We ran r²SCAN on NiSb on Si(001) and found that its interface energy is 0.716 J/m².
When P213 PdGa(100) on Pnma NiSi(001) is calculated with r2SCAN+rVV10, the work of separation is 2.76 J/m², the shortest distance across is 2.38 Å and the contact potential is 0.135 eV.
When P-3m1 Ta2C(0001) on R-3m B6As(01-12) is calculated with r2SCAN+rVV10, the shortest distance across is 2.35 Å and the interface dipole is 0.826 eV.
When the CaFI/BiClTe vdW heterojunction is calculated with r2SCAN+rVV10 with HSE06 band edges (remark: this method failed a lab check: barrier for holes), the hole barrier from the lower sheet into the upper is 1.09 eV.
We ran r2SCAN+rVV10 with HSE06 band edges on PtSeS on Cu2WS4 (remark: this method failed a lab check: barrier for holes) and found that its hole barrier from the lower sheet into the upper is 0.305 eV.
We ran r2SCAN+rVV10 with HSE06 band edges on Fm-3m Pt(110) on Pnma LaAsTe(101), fit 2 (remark: this method failed a lab check: a barrier's change between two metals on one substrate) and found that its electron barrier is 0.205 eV and its hole barrier is 0.250 eV.
When body-centered cubic niobium(110) on a tetragonal tantalum tetratelluride (100) substrate is calculated with r2SCAN+rVV10, the work of separation is 1.91 J/m², the shortest distance across is 2.65 Å and the contact potential is -0.134 eV.
We ran r2SCAN+rVV10 with HSE06 band edges on the fcc copper(111)/orthorhombic gold(III) oxide (110) contact (remark: this method failed a lab check: a barrier's change between two metals on one substrate) and found that its electron barrier is 1.39 eV and its hole barrier is 1.11 eV.
When the orthorhombic FeAl₆(001)/orthorhombic lanthanum scandate (001) contact is calculated with r2SCAN+rVV10 with HSE06 band edges (remark: this method failed a lab check: a barrier's change between two metals on one substrate), the electron barrier is 1.73 eV and the hole barrier is 4.11 eV.
When scheelite hafnium germanate (112) on a monoclinic yttrium orthosilicate (101̄) substrate is calculated with r2SCAN+rVV10, the work of separation is 1.57 J/m², the shortest distance across is 1.81 Å and the interface dipole is 0.275 eV.
When the 4H-SiC–a-Si₀.₆Al₀.₄O₁.₈ interface is calculated with dielectric-dependent PBE0 (remark: a learned potential made the glass), the theoretical insulator gap is 8.71 eV.
We ran r²SCAN on tetragonal HfMoN (#129) and found that its bulk modulus is 268 GPa.